DFT results

Formula & Space group & Theory & min. optical phonon freq. at Γ (imag. as negative) [cm-1] & Orientationally averaged electronic relative permittivity ε$_r$,∞ & Static refractive index n(0) averaged over directions & Double refraction (n$_e$ − n$_o$) \\
\hline
trigonal BaO$_2$Zn & P3$_1$21 & PBEsol & 69.27 & 4.267 & 2.066 & 0.010 \\